First-principles data

Calculations on an O dangling bond (backed by one Si) (charge -1; 5.5 Å into the amorphous SiO2 from the interface; nearest its centre are O at 0.0 Å, Si at 1.5 Å and O at 2.7 Å) in a stack of model 3 of the SiO₂/Si(001) interface with PBEsol on HSE06 geometries (remark: atoms' shifts narrowly missed their lab check; one small model of the interface) yield a defect-induced initial-state ΔEB(Si 2p) for one atom at a distance of 3.6 Å from the defect center of -0.91 eV, a defect-induced initial-state ΔEB(Si 2p) for one atom at a distance of 3.8 Å from the defect center of -0.84 eV, a defect-induced initial-state ΔEB(O 1s) for one atom at a distance of 3.9 Å from the defect center of -0.77 eV, a defect-induced initial-state ΔEB(O 1s) for one atom at a distance of 4.0 Å from the defect center of -0.67 eV and a defect-induced initial-state ΔEB(O 1s) for one atom at a distance of 4.2 Å from the defect center of -0.76 eV.